Formula & Case & Method & Lattice parameter along the a axis [Å] & Unit cell dimension c [Å] & Calculated density [g/cc] & Mean nearest-neighbour (NN) spacing [Å] & Minimum first-shell distance around Y [Å] & Longest Y–neighbour distance in the first coordination sphere [Å] & observed \\
\hline
C14 YOs2 & (0001) in-plane biaxial strain of +2.4% & r2SCAN & 5.398 & 8.621 & 14.33 & 2.780 & 3.110 & 3.320 & unstrained YOs2 (MgZn2 type (C14), P63/mmc): a = 5.307, c = 8.786 Å \\